Computed values

* gas-phase EI fragmentation pathway RhH(PF3)4 + e⁻ → Rh(PF3)4 + H⁺ + 2e⁻: r2SCAN-D4//ωB97X-D3(BJ) (remark: not checked against measurements) thermodynamic threshold energy at 0 K 16.73 eV